Computed values

With DD-PBE0 on HSE06 geometries, we obtain for copper incorporated on the yttrium sublattice (CuY) in C-type Y<sub>2</sub>O<sub>3</sub> (charge -1, spin 1/2, on the Y site with 6 O at a mean 2.28 Å, about C1 symmetry, nucleus: Cu with 4 O at 1.96 to 2.13 Å, part of the defect and with the most spin) (remark: transition-metal guests' couplings missed their lab check; the orbital term is left out, and may be large) an axial hyperfine parameter b of copper-63 (A∥ = a<sub>iso</sub> + 2b) of -280 MHz. With DFT-HSE06, we obtain for Cu on Zn's site next to Na on Zn's site in wurtzite ZnO (P63mc) (charge -1, spin 1/2, about Cs symmetry, nucleus: Cu with 4 O at 1.86 to 2.00 Å, part of the defect and with the most spin) (remark: transition-metal guests' couplings missed their lab check; the orbital term is left out, and may be large) an axial hyperfine parameter b of copper-63 (A∥ = a<sub>iso</sub> + 2b) of 251 MHz.